Calculated properties

RbReO4 (space group I41/a) | r2SCAN | vibrational free energy (50 K): 63 meV/atom | vibrational free energy (100 K): 59 meV/atom | vibrational free energy (200 K): 40 meV/atom | vibrational free energy (298 K): 13 meV/atom | vibrational free energy (600 K): -105 meV/atom | vibrational free energy (1000 K): -315 meV/atom
nickel cobalt pyrophosphate (space group C2, No. 5) | r2SCAN+U | vibrational free energy (50 K): 90 meV/atom | vibrational free energy (100 K): 89 meV/atom | vibrational free energy (200 K): 81 meV/atom | vibrational free energy (298 K): 67 meV/atom | vibrational free energy (600 K): -8 meV/atom | vibrational free energy (1000 K): -159 meV/atom
Ag2 O6 Te1 Zn2 (space group C2/m, No. 12) | r2SCAN | vibrational free energy (50 K): 58 meV/atom | vibrational free energy (100 K): 56 meV/atom | vibrational free energy (200 K): 42 meV/atom | vibrational free energy (298 K): 21 meV/atom | vibrational free energy (600 K): -81 meV/atom | vibrational free energy (1000 K): -272 meV/atom
perite (PbBiO2Cl) | r2SCAN | vibrational free energy (50 K): 38 meV/atom | vibrational free energy (100 K): 33 meV/atom | vibrational free energy (200 K): 12 meV/atom | vibrational free energy (298 K): -18 meV/atom | vibrational free energy (600 K): -152 meV/atom | vibrational free energy (1000 K): -387 meV/atom